Computed values

When Li8PtO6 (R-3, No. 148) is calculated with r2SCAN, the elastic tensor component C15 is -13.1 GPa. We ran r²SCAN+U on CuMn2O6 (P-31m) and found that its Cu local moment is -0.89 μ_B and its Mn local moment is 2.52 μ_B. We ran r²SCAN+rVV10 on Cs3Mg2Br7 (I4/mmm) and found that its Mg–Br nearest-neighbor distance is 2.64 angstrom and its Cs–Br nearest-neighbor distance is 3.59 angstrom. When Fe3N2 (Pbcm, No. 57) is calculated with HSE06, the theoretical E_gap is 0.64 eV. When CaMgPd2 (P4/mmm, No. 123) is calculated with r2SCAN, the ħω_p is 5.90 eV, the root-mean-square Fermi velocity is 7.91 ×10⁵ m/s, the product of resistivity and mean free path is 12.0 ×10⁻¹⁶ Ω m², the lowest plasma frequency ωp is 5.53 eV, the maximum plasma frequency is 6.07 eV and the best-axis ρλ is 10.9 ×10⁻¹⁶ Ω m². When Ti17O24N6 (C2) is calculated with r²SCAN+U, the formation enthalpy is -2.87 eV/atom. When D023-ZrGa3 (I4/mmm, No. 139) is calculated with r2SCAN, the Zr-site Vzz is 0.08 ×10²¹ V/m², the (Vxx − Vyy)/Vzz at the Zr site is 0.00, the magnitude of CQ(Zr) is 0.319 MHz and the frequency of the uppermost Zr NQR line is 0.096 MHz. We ran r2SCAN on Zr3InC (Cmcm, No. 63) and found that its incompressibility is 129 GPa. We ran r2SCAN on TlAg(BF4)2 (R-3) and found that its theoretical E_gap is 4.24 eV. We ran r2SCAN on alpha-triphosphorus pentanitride (C2/c, No. 15) and found that its elastic tensor component C11 is 312 GPa, its elastic tensor component C12 is 106 GPa, its elastic tensor component C13 is 88.7 GPa, its elastic tensor component C22 is 214 GPa, its elastic tensor component C23 is 126 GPa and its elastic tensor component C33 is 238 GPa. When C16H12CdCl2N4O2 (C2/c, No. 15) is calculated with r²SCAN + SOC, the r2SCAN+SOC band gap is 3.33 eV. We ran r2SCAN on Ni5AuZn4 (P4/mmm, No. 123) and found that its absorption cross section per particle volume (C_abs/V) for a small sphere immersed in water, 400 to 700 nm is 26 μm²/μm³ and its absorption cross section per particle volume (C_abs/V) for a small sphere immersed in water, 700 to 1350 nm is 5.0 μm²/μm³. When Y3Ni2Ir7 (R-3m, No. 166) is calculated with r2SCAN, the volume is 16.7 A^3/atom. We ran r2SCAN on InZr5S8 (Cm, No. 8) and found that its 5s-projected electron count per In site in the occupied bands is 1.8, its indium 5s band centre (filled states only, Fermi level at zero) is -4.17 eV, its 5p-projected electron count per In site in the occupied bands is 0.9, its 4d-projected electron count per Zr site in the occupied bands is 2.9, its 3p-projected electron count per S site in the occupied bands is 4.6 and its sulfur 3p band centre (filled states only, Fermi level at zero) is -4.32 eV. We ran r2SCAN on Ca2CeHfN4 (P2/m) and found that its splitting of the top two valence bands is 0.26 eV. We ran r2SCAN on SrCaCu2As2 (P-3m1, No. 164) and found that its theoretical E_gap is 0.12 eV.